formula; symmetry; method; remark; energy relative to the composition-weighted average of GeAs and SnAs in their C2/m forms [meV/atom]
SnGe2As3; Cm; PBEsol+D3(BJ); doubtful: it includes the strain energy of another functional's geometry; 12.80
ordered Sn0.5Ge0.5As; Cm; HSE06+D3(BJ); doubtful: it includes the strain energy of another functional's geometry; 15.28